Simulation summary

- amorphous gallium zinc oxide with an atomic Ga:Zn ratio of 1:2, O atom (neighbours Ga at 1.82 Å (which has 3 O), Zn at 1.92 Å (4 O), Zn at 1.96 Å (4 O); 3.38 Å from the defect) at an O vacancy holding one H (charge 0; as H on metal; the missing O was bonded to 1 Ga and 2 Zn; nearest metals Zn at 1.7 Å, Ga at 1.9 Å, Zn at 2.3 Å, Zn at 3.2 Å and Zn at 3.4 Å): LAK on r2SCAN geometries (remark: not checked against measurements; a learned potential made the glass; it may ionize in a larger cell; this form is never the stable one in HSE06) isotropic component of the ¹⁷O hyperfine tensor -56.3 MHz, ¹⁷O hyperfine principal value (smallest in magnitude) -43.9 MHz, ¹⁷O hyperfine principal value (intermediate in magnitude) -44.2 MHz, ¹⁷O hyperfine coupling Azz (largest-magnitude principal value) -80.8 MHz
- amorphous InGaZnO4 of low density (5.53 g/cm³), O atom (neighbours Ga at 1.85 Å (which has 5 O), In at 2.10 Å (4 O), In at 2.11 Å (5 O); 2.75 Å from the defect) at an O vacancy holding one H (charge 0; as H on metal; the missing O was bonded to 2 In and 1 Ga; nearest metals In at 1.7 Å, In at 2.1 Å, Ga at 2.9 Å, Zn at 3.0 Å and Ga at 3.1 Å): HSE06 on r2SCAN geometries (remark: not checked against measurements; a learned potential made the glass; it may ionize in a larger cell; this form is never the stable one in HSE06) isotropic component of the ¹⁷O hyperfine tensor -49.4 MHz, ¹⁷O hyperfine principal value (smallest in magnitude) -38.4 MHz, ¹⁷O hyperfine principal value (intermediate in magnitude) -38.6 MHz, ¹⁷O hyperfine coupling Azz (largest-magnitude principal value) -71.1 MHz